DFT results

## LaGaSe₂ (Pmn2₁, #31)
DFT-PBEsol results
transverse speed of sound in a polycrystal: 2.446 km/s
elastic Debye temperature: 280.5 K

## Sr2TlInBr5Cl (P1)
DFT-PBEsol results
transverse speed of sound in a polycrystal: 1.083 km/s
elastic Debye temperature: 109.5 K